## Sr2MgSn (Fm-3m), (110) surface, 14.2 Å film
LDA results
calculated band gap: 0.00 eV